YCuSeS (P3m1) by r²SCAN => average volume per atom 21.5 Å3/atom